| Formula | Symmetry | System | Theory | Remark | Result |
|---|---|---|---|---|---|
| Al(iPr-amd)(CH3)* → Al(CH3)* + iPr-amd* over Al-terminated Ni2Al3(10-11) | - | iPr-amd: N,N'-diisopropylacetamidinate | harmonic transition-state theory on r²SCAN+rVV10//rev-vdW-DF2 | the same calculation in rev-vdW-DF2 missed its lab check on barriers; DFT didn't follow the whole path | log10(k1/s⁻¹), forward step, T = 200 °C -2.8; log10(k1/s⁻¹), forward step, T = 300 °C 0.0; log10(k1/s⁻¹), forward step, T = 400 °C 1.9; log10 of the reverse rate constant in s⁻¹ at 300 °C, per site at unit coverages -2.8 |
| layered hexagonal (held flat) AlN with Sr on 4.17% of the cation sites and Hf on 4.17% of the cation sites | - | stress-free, one quasi-random Al44Sr2Hf2N48 cell | r2SCAN meta-GGA | not checked against measurements | E − Ewz 246.2 meV per formula unit |
| non-crystalline In–Ga–Zn oxide with [In]:[Ga]:[Zn] = 4:1:1 | - | O atom (bonded to 2 In, 1 Ga and 1 Zn; 2.92 Å from the defect) at interstitial H (charge -1; as H on metal; nearest metals Ga at 1.6 Å, In at 2.8 Å, In at 3.1 Å, In at 3.3 Å and Ga at 3.3 Å) | HSE06 on r²SCAN geometries | such values missed their lab check; a learned potential made the glass; usually not the lowest form at this charge | C_Q(¹⁷O) 3.48 MHz |
| theta-Al2O3 | C2/m | Mg on Al's site next to a vacancy of Al, charge -1, spin 3/2, on the Al site with 4 O at a mean 1.77 Å and the Al site with 6 O at a mean 1.93 Å, about Cs symmetry, nucleus: Al with 6 O at 1.85 to 1.95 Å, part of the defect, 3.6 Å from the atom with the most spin | r²SCAN on HSE06 geometries | the ground state is unsure | ²⁷Al quadrupolar coupling constant 3.09 MHz; ∫(ρ↑ − ρ↓) dV over the atom's Voronoi cell -0.002 electrons |
| nickel monosilicide | Pnma, no. 62 | randomly distributed F_Si substitutional defects, 3.1 defects per 100 lattice sites, i.e. 6% of the Si sublattice | r²SCAN on PBEsol geometries | a cell changed shape, which a film might not allow | N(EF) 0.27 states/(eV atom) |
| fluorinated (001)-oriented m-HfO2 slab with 7.6 bridge-bonded F atoms per nm² | - | B atom (in B2H6; bonded to 4 H, and to Hf of the surface) of reacted B2H6 (rearranged), adsorbate coverage of 0.95 per nm² | HSE06 ΔSCF on r²SCAN+rVV10 geometries | not checked against measurements; one of several forms of this termination; the surface is metastable, as it has a lower form; other products may be lower | B 1s binding energy shift relative to B bonded to 4 H and B in gas-phase B2H6 -2.68 eV |
| titanium trialuminide | I4/mmm, no. 139 | bismuth-on-titanium substitution | optB86b-vdW on r²SCAN geometries | not checked against measurements | heat of solution of bismuth (references: bulk Bi and bulk Ti) 3.87 eV |
| amorphous In-Ga oxide (In:Ga = 2:1) | - | O atom (bonded to 2 In and 1 Ga at 1.82 to 2.19 Å), defect-free, quenched sample 4 | r2SCAN meta-GGA | such values missed their lab check; a learned potential made the glass | C_Q(¹⁷O) 5.27 MHz; EFG asymmetry parameter η 0.82 |
| monoclinic zirconium dioxide | P2_1/c, no. 14 | silicon–tantalum complex (Si_{Zr}–Ta_{Zr}), charge +1, C1 symmetry, local vibrational mode: the 2nd highest of 2, mainly a stretch of O-Si | RPBE at r²SCAN's lattice | its lab check passed, but had no case like this | ν_harm 843 cm^-1 |
| missing As atom near the Al2O3/In0.5Ga0.5As(001) interface, As-terminated on the In0.5Ga0.5As side | - | 1.1 Å into the In0.5Ga0.5As from interface 1, the upper As-terminated (001) face of In0.5Ga0.5As against Al2O3, at a site bonded to 1 Al + 1 Ga + 1 In | HSE06 hybrid DFT | one site in one model; this method missed its lab check | isotropic In-115 hyperfine coupling constant of the atom with the largest spin density, charge state +2 3146.3 MHz |
| 0.25 ML O(hcp)/Ru(0001)-(2×2) | - | N atom (in C8H20N2Si; bonded to 2 C and Si) of reacted SiH2(NEt2)2 (split into C8H20N2Si (on O and Ru) and 2 × H (on Ru)), adsorbate coverage of 0.57 per nm² | r²SCAN on r²SCAN+rVV10 geometries | other products may be lower | N Bader charge (ground state) -1.55 e; net Bader charge of the core-ionized nitrogen atom, core-hole charge included -1.33 e; Bader electron gain ΔN of the adsorbate in response to core ionization (overestimates the transferred charge) 0.45 |
| O-elimination step cyclo[C(CH3)CH(O)CHCHCH]* → (MeCp)* + O* on an Ir(100) slab | - | - | harmonic transition-state theory on r²SCAN+rVV10//rev-vdW-DF2 | the same calculation in rev-vdW-DF2 missed its lab check on barriers | log10(k1/s⁻¹), forward step, T = 200 °C 5.8; log10(k1/s⁻¹), forward step, T = 300 °C 7.1; log10(k1/s⁻¹), forward step, T = 400 °C 8.1; log10 of the reverse rate constant in s⁻¹ at 300 °C, per site at unit coverages -0.7 |
| fluorine-passivated Si(100)-2×1 surface with a single F on every dimer atom | - | F atom (in F4S, which has no bond to the surface; bonded to S; F-S 1.75 Å; one of 2 alike) of reacted SF6 (split into F4S (with no bond to the surface) and 2 × F (on Si)), adsorbate coverage of 0.85 per nm² | r²SCAN on r²SCAN+rVV10 geometries | other products may be lower | F Bader charge (ground state) -0.67 e; net Bader charge of the core-ionized fluorine atom, core-hole charge included 0.02 e; Bader electron gain ΔN of the adsorbate in response to core ionization (overestimates the transferred charge) 0.08; range (max − min) of F 1s shifts over like atoms in the initial-state approximation 0.69 eV |
| antipolar orthorhombic (Pbca) ZrO2 with Sc on 3.12% of the cation sites and H on 1.56% of the anion sites | - | stress-free, one quasi-random Zr31ScO63H cell | DFT-LDA | not checked against measurements | pseudocubic short-axis length 4.985 Å; intermediate pseudocubic lattice constant 5.032 Å; longest pseudocubic lattice parameter 5.205 Å |
| bare, unpassivated (001) surface of the C54 polymorph of TiSi2 | - | surface Si atom (bonded to 2 Si and 4 Ti, and to O of the adsorbate; 0.1 Å below the adsorbate-free surface's top heavy atom) beside reacted SO2 (split into 2 × O (on Si and Ti) and S (on Si and Ti)), adsorbate coverage of 0.64 per nm² | RPBE ΔSCF on r²SCAN+rVV10 geometries | its lab check passed, but had no case like this; the thin slab distorts; the surface is metastable, as it has a lower form; other products may be lower | binding energy of the Si 2p3/2 photoemission line (zero at the Fermi level, calibrated using one measured line) 99.91 eV; Si 2p3/2 binding energy shift relative to the substrate peak 0.83 eV |
| non-crystalline In–Ga–Zn oxide with [In]:[Ga]:[Zn] = 1:3:2 | - | Ga atom (neighbours O at 1.85, 1.87 and 1.87 Å; H at 1.61 Å; nearest metal Zn at 2.87 Å; 1.61 Å from the defect) at an O vacancy holding one H (charge +1; as H on metal; the missing O was bonded to 2 Ga and 2 Zn; nearest metals Zn at 1.7 Å, Ga at 1.9 Å, Ga at 2.3 Å, Zn at 2.4 Å and Ga at 3.4 Å) | HSE06 on r²SCAN geometries | such values missed their lab check; a learned potential made the glass | C_Q(⁷¹Ga) 14.1 MHz; EFG asymmetry parameter η 0.41 |
| otherwise clean GaAs(111)A-2×2 | - | reaction H2(g) + CH3* → H* + CH4(g) (exchange with a surface group; the molecule's H atom bonds to the surface group's C atom, and the rest of the molecule stays on the surface) at a surface Ga atom, a neighbouring As bears H, 1.66 nm² cell | HSE06-D3(BJ)//r²SCAN+rVV10 | not checked against measurements | Ea from the adsorbed state 1.49 eV; energy of the transition state above the separated reactants 1.41 eV; Eb,rev referenced to the adsorbed products 1.93 eV; ΔE‡_overall, largest rise from any state to a subsequent one, desorption step included 1.49 eV |
| amorphous InGaO_x (In/Ga = 3/1) | - | O atom (neighbours In at 2.10 Å (which has 4 O), In at 2.17 Å (4 O), In at 2.18 Å (6 O), In at 2.25 Å (7 O); 2.7 Å from the defect) at an O vacancy (charge 0; the missing O was bonded to 4 In; nearest metals In at 1.7 Å, In at 2.2 Å, In at 2.4 Å, In at 2.8 Å and In at 3.3 Å) | r²SCAN ΔSCF | not checked against measurements; a learned potential made the glass; it may ionize in a larger cell | O 1s core-level shift (CLS) from the mean O binding energy in the pristine film 0.19 eV |
| reaction chd* → cyclo[CH2CHCHCHCHCH]* + H* on Mo(110) precovered with 1.8 CH2CHCHCH2 per nm² | - | 1.12 nm² cell, chd: 1,3-cyclohexadiene | harmonic transition-state theory on rev-vdW-DF2 | this method missed its lab check on clean surfaces' barriers; the layer has a lower arrangement that the search missed; any barrier to entering the layer is left out; may be too fast, as any rise to the separated fragments isn't counted | log10(reaction probability per collision from the gas) at 300 °C, site blocking by the layer ignored 0.0 |
| near-interface V_Ga at Al2SiO5/GaN(0001) | - | 1.5 Å into the GaN from interface 2, the N face, (000-1), of GaN against Al2SiO5, at a site bonded to 4 N, Fermi level at the VBM of GaN, against α-Ga | r2SCAN meta-GGA | one site in one model; not converged with the cell's size; not checked against measurements | E_f (q = -3) 11.76 eV |
| non-crystalline In–Ga–Zn oxide with [In]:[Ga]:[Zn] = 10:1:1 | - | O atom (bonded to 3 In; 3.13 Å from the defect) at interstitial H (charge -1; as a hydroxyl; nearest metals Ga at 2.5 Å, In at 2.7 Å, In at 2.9 Å, In at 2.9 Å and In at 2.9 Å) | r2SCAN meta-GGA | such values missed their lab check; a learned potential made the glass; metals trap two of the electrons, and in HSE06 such forms are almost never as stable as charge +1 | C_Q(¹⁷O) 4.69 MHz; EFG asymmetry parameter η 0.19 |
| ordered Hf0.5Zr0.5O2 | Pc, no. 7 | carbon-on-oxygen substitution, at an O site coordinated by 2 Hf and 2 Zr (mean distance 2.19 Å), magnetic moment 0 μB in charge state +4 and 1 μB in charge state +3, metastable configuration in charge state +4 | HSE06 hybrid DFT | it has rearranged away from the named sites; from an extrapolated curve; such barriers missed their lab check, and real ones can be far lower | ΔEb for electron capture, q = +4 (classical, from potential energy curves along the configuration coordinate) 0.72 eV |
| HfSiO4 | I41/amd | P on Si's site next to a vacancy of O, charge -3, atom: P with 1 O at 1.71 Å and 2 Hf at 2.42 to 2.56 Å, part of the defect | HSE06 ΔSCF on r²SCAN geometries | such values missed their lab check, which had only other elements | P 2p core-level binding energy shift relative to substitutional P on the Si site in charge state +1 -7.87 eV |
| MoI4* + H* ⟶ MoI3* + HI* over the Si-terminated tetragonal-phase MoSi2(112) slab precovered with 7.3 H atoms per nm² | - | supercell area of 1.24 nm² | optB88-vdW//rev-vdW-DF2 | the same calculation in rev-vdW-DF2 missed its lab check on clean surfaces' barriers; the surface itself rearranges; the layer rearranges into a higher form than its reference, and a lower one may exist; it may split as it lands; only an estimate, as no saddle converged | barrier height from the separately adsorbed reactants 1.91 eV |